Compound	Space group	Case	Method	Yellowness b*	Chroma C*	Share of sunlight that a flat surface absorbs [%]	Transmittance of daylight through a film 10 nm thick [%]	Width of the hyperbolic range of photon energy [eV]	Contrast of the reflectance between polarisations at 633 nm [points]
Sr2PtGaGe2	No. 187	wavelength: 633, thickness: 10	r2SCAN+rVV10	-2	6	51	40	0.00	19
LiPdCd2	No. 225	wavelength: 633, thickness: 10	GGA-PBEsol	29	30	20	60	0.00	0